{"formula": "cubic ZrC (100)/TiSi2 (010) [Cmcm] interface", "xc": "r2SCAN+rVV10", "ideal work of separation (W_sep) [J m⁻²]": 2.38, "d_min (film–substrate) [Å]": 1.88, "work function of the film minus that of the substrate [eV]": -0.13}
{"formula": "Ca (001)/YB2 (10−11)", "xc": "r2SCAN+rVV10", "separation work [J m⁻²]": 1.68, "adhesion work (no more than twice the surface energy of the metal) [J m⁻²]": 1.10, "wetting angle θ [degrees]": 0, "equilibrium interfacial distance d0 [Å]": 2.27}